Calculations on gaseous Zr(NMe2)4 (name: tetrakis(dimethylamido)zirconium (TDMAZ)) with ωB97M-V//ωB97X-D3(BJ) (remark: the ion is at best metastable) yield a Zr 4d weight in the excess-electron MO of the relaxed anion of 84 %, a Zr 5s weight in the excess-electron MO of the relaxed anion of 7 % and a root-mean-square orbital radius r$_{rms}$ of the excess electron (relaxed anion) of 1.8 Å.
Calculations on gaseous ZrCp2 (name: bis(cyclopentadienyl)zirconium) with ωB97M-V//ωB97X-D3(BJ) yield a Zr 4d weight in the excess-electron MO of the relaxed anion of 57 %, a Zr 5s weight in the excess-electron MO of the relaxed anion of 18 %, a C 2p weight in the excess-electron MO of the relaxed anion of 14 %, a contribution from outside the free atoms' occupied shells to the extra electron's orbital in the optimised anion of 12 % and a root-mean-square orbital radius r$_{rms}$ of the excess electron (relaxed anion) of 2.3 Å.
With ωB97M-V//ωB97X-D3(BJ), we obtain for gaseous Zr(OH) (name: hydroxozirconium) a Zr 4d weight in the excess-electron MO of the relaxed anion of 93 %, a contribution from outside the free atoms' occupied shells to the extra electron's orbital in the optimised anion of 7 % and a root-mean-square orbital radius r$_{rms}$ of the excess electron (relaxed anion) of 1.6 Å.
With ωB97M-V//ωB97X-D3(BJ), we obtain for gaseous ZrMeCl3 (name: trichloro(methyl)zirconium) a Zr 4d weight in the excess-electron MO of the relaxed anion of 74 %, a Cl 3p weight in the excess-electron MO of the relaxed anion of 9 %, a Zr 5s weight in the excess-electron MO of the relaxed anion of 9 %, a contribution from outside the free atoms' occupied shells to the extra electron's orbital in the optimised anion of 7 % and a root-mean-square orbital radius r$_{rms}$ of the excess electron (relaxed anion) of 1.6 Å.
Calculations on gaseous ZrEtCl3 (name: trichloro(ethyl)zirconium) with ωB97M-V//ωB97X-D3(BJ) yield a Zr 4d weight in the excess-electron MO of the relaxed anion of 76 %, a Cl 3p weight in the excess-electron MO of the relaxed anion of 9 %, a Zr 5s weight in the excess-electron MO of the relaxed anion of 8 %, a contribution from outside the free atoms' occupied shells to the extra electron's orbital in the optimised anion of 7 % and a root-mean-square orbital radius r$_{rms}$ of the excess electron (relaxed anion) of 1.6 Å.
With ωB97M-V//ωB97X-D3(BJ), we obtain for gaseous ZrCl3(SMe) (name: trichloro(methanethiolato)zirconium) a Zr 4d weight in the excess-electron MO of the relaxed anion of 74 %, a Cl 3p weight in the excess-electron MO of the relaxed anion of 11 %, a contribution from outside the free atoms' occupied shells to the extra electron's orbital in the optimised anion of 9 % and a root-mean-square orbital radius r$_{rms}$ of the excess electron (relaxed anion) of 1.7 Å.
With ωB97M-V//ωB97X-D3(BJ), we obtain for gaseous Zr(SH)4 (name: tetrakis(sulfanyl)zirconium) a Zr 4d weight in the excess-electron MO of the relaxed anion of 81 %, a H 1s weight in the excess-electron MO of the relaxed anion of 8 %, a contribution from outside the free atoms' occupied shells to the extra electron's orbital in the optimised anion of 7 % and a root-mean-square orbital radius r$_{rms}$ of the excess electron (relaxed anion) of 1.7 Å.
Calculations on gaseous ZrH(NHMe)3 (name: hydridotris(methylamido)zirconium) with ωB97M-V//ωB97X-D3(BJ) (remark: the ion is at best metastable) yield a Zr 4d weight in the excess-electron MO of the relaxed anion of 72 %, a Zr 5s weight in the excess-electron MO of the relaxed anion of 10 %, a H 1s weight in the excess-electron MO of the relaxed anion of 6 %, a contribution from outside the free atoms' occupied shells to the extra electron's orbital in the optimised anion of 9 % and a root-mean-square orbital radius r$_{rms}$ of the excess electron (relaxed anion) of 2.3 Å.
Calculations on gaseous ZrCl3(OCH2CF3) (name: trichloro(2,2,2-trifluoroethoxo)zirconium) with ωB97M-V//ωB97X-D3(BJ) yield a Zr 4d weight in the excess-electron MO of the relaxed anion of 69 %, a Zr 5s weight in the excess-electron MO of the relaxed anion of 14 %, a Cl 3p weight in the excess-electron MO of the relaxed anion of 9 %, a contribution from outside the free atoms' occupied shells to the extra electron's orbital in the optimised anion of 6 % and a root-mean-square orbital radius r$_{rms}$ of the excess electron (relaxed anion) of 1.6 Å.
Calculations on gaseous ZrCl3(OSiH3) (name: trichloro(siloxo)zirconium) with ωB97M-V//ωB97X-D3(BJ) yield a Zr 4d weight in the excess-electron MO of the relaxed anion of 69 %, a Zr 5s weight in the excess-electron MO of the relaxed anion of 12 %, a Cl 3p weight in the excess-electron MO of the relaxed anion of 10 %, a contribution from outside the free atoms' occupied shells to the extra electron's orbital in the optimised anion of 7 % and a root-mean-square orbital radius r$_{rms}$ of the excess electron (relaxed anion) of 1.7 Å.
Calculations on gaseous ZrBr4 (name: zirconium tetrabromide) with ωB97M-V//ωB97X-D3(BJ) yield a Zr 4d weight in the excess-electron MO of the relaxed anion of 71 %, a Br 4p weight in the excess-electron MO of the relaxed anion of 18 %, a contribution from outside the free atoms' occupied shells to the extra electron's orbital in the optimised anion of 8 % and a root-mean-square orbital radius r$_{rms}$ of the excess electron (relaxed anion) of 1.7 Å.
Calculations on gaseous ZrCp(NMe2)2 (name: (cyclopentadienyl)bis(dimethylamido)zirconium) with ωB97M-V//ωB97X-D3(BJ) (remark: a ground state's spin is unsure; more diffuse functions might bind the anion more; the ion is at best metastable) yield a Zr 4d weight in the excess-electron MO of the relaxed anion of 61 %, a Zr 5s weight in the excess-electron MO of the relaxed anion of 20 %, a C 2p weight in the excess-electron MO of the relaxed anion of 12 %, a contribution from outside the free atoms' occupied shells to the extra electron's orbital in the optimised anion of 5 % and a root-mean-square orbital radius r$_{rms}$ of the excess electron (relaxed anion) of 2.3 Å.